Gd3AlC (Pm-3m), -3.6% biaxial strain in the (001) plane, other dimensions held by PBEsol => mean density of states in a window of roughly ±0.2 eV centred on EF 0.518 states/eV per atom, spin polarisation of the electronic states near the Fermi level -15.57 %, maximum atom-resolved spin moment 6.929 μB, ΔE vs. the undeformed cell 38.10 meV/atom, average in-plane stress (tensile positive) -7.892 GPa
tetragonal Ag₂HgPbTe₄ (I4̄2m) by SG4 => mean density of states in a window of roughly ±0.2 eV centred on EF 0.275 states/eV per atom
monoclinic InB₃As₂SbP (Pm) by r2SCAN => mean density of states in a window of roughly ±0.2 eV centred on EF 0.211 states/eV per atom
rhombohedral InGa₃As₂Sb₂ (R3m) by LDA => mean density of states in a window of roughly ±0.2 eV centred on EF 0.033 states/eV per atom
tetragonal ordered TiIn₀.₅Al₀.₅ (I4̄m2) by HSE06 => mean density of states in a window of roughly ±0.2 eV centred on EF 0.334 states/eV per atom, Fermi-surface average of vF 3.335 10⁵ m/s
orthorhombic NbSbS (Immm) by PBEsol => mean density of states in a window of roughly ±0.2 eV centred on EF 0.719 states/eV per atom
hexagonal Nb₂W₃C₂N₃ (P6̄m2) by r2SCAN => mean density of states in a window of roughly ±0.2 eV centred on EF 0.233 states/eV per atom
orthorhombic MnAu₅ (Cmmm), on the lattice of MnPd5 by PBEsol => mean density of states in a window of roughly ±0.2 eV centred on EF 0.403 states/eV per atom, spin polarisation of the electronic states near the Fermi level -27.58 %, maximum atom-resolved spin moment 3.821 μB
cubic MnFe₂Si (Fm3̄m), +0.8% biaxial strain in the (110) plane by MVS => mean density of states in a window of roughly ±0.2 eV centred on EF 0.935 states/eV per atom, Fermi-surface average of vF 3.207 10⁵ m/s, spin polarisation of the electronic states near the Fermi level -43.88 %, maximum atom-resolved spin moment 2.711 μB
zinc-blende Sn₀.₅Ge₀.₅ by WC => mean density of states in a window of roughly ±0.2 eV centred on EF 0.048 states/eV per atom
tetragonal Hg₄Cu (I4/mmm) by PBEsol => mean density of states in a window of roughly ±0.2 eV centred on EF 0.355 states/eV per atom
tetragonal ZrInGa₂ (I4̄m2), on the lattice of ZrInAl2 by MS1 => mean density of states in a window of roughly ±0.2 eV centred on EF 0.298 states/eV per atom, Fermi-surface average of vF 7.252 10⁵ m/s
tetragonal NbMo₅ (P4/mmm) by rSCAN => mean density of states in a window of roughly ±0.2 eV centred on EF 0.557 states/eV per atom
tetragonal Pt₂Cu (I4/mmm) by SCAN => mean density of states in a window of roughly ±0.2 eV centred on EF 1.130 states/eV per atom, Fermi-surface average of vF 3.773 10⁵ m/s
orthorhombic MnNi₅ (Cmmm) by LDA => mean density of states in a window of roughly ±0.2 eV centred on EF 1.403 states/eV per atom, spin polarisation of the electronic states near the Fermi level -15.25 %, maximum atom-resolved spin moment 2.932 μB
tetragonal In₂PtAg (P4/mmm) by r2SCAN-L => mean density of states in a window of roughly ±0.2 eV centred on EF 0.305 states/eV per atom